Computed values

When NaScFe2O4 (P4/mmm) is calculated with PBE, the magnetization M is 0.74 μ_B/atom.

We ran SevenNet-0 (machine-learned potential) on Sn2CuO3 (Cmm2) and found that its average volume per atom is 17.9 Å³/atom.

We ran SevenNet-l3i5+D3(BJ) (machine-learned potential) on Ga4TeSe2S (P3m1) (remark: without LO-TO splitting) and found that its highest Γ-point phonon frequency is 286 cm^-1.

When Ge4SSe3 (P-1) is calculated with rev-vdW-DF2, the formation energy per atom is -0.29 eV/atom.

When In3GaN3As (P3m1) (-1% biaxial strain in the (11-20) plane) is calculated with PBEsol, the average volume per atom is 16.8 Å³/atom.

When Pb3SSeTe (P3m1) is calculated with PBEsol, the calculated minimum direct energy gap is 0.355 eV.

We ran PBEsol on FeCoB2 (Pmn21) (uniaxial [010] strain of +3%) and found that its largest Fe–ligand distance in the first coordination shell is 2.151 Å and its mean lateral strain ε_lat is -0.970 %.

When Ba2HfPbO6 (P4/mmm) is calculated with LDA, the Debye temperature from elastic constants is 440.9 K.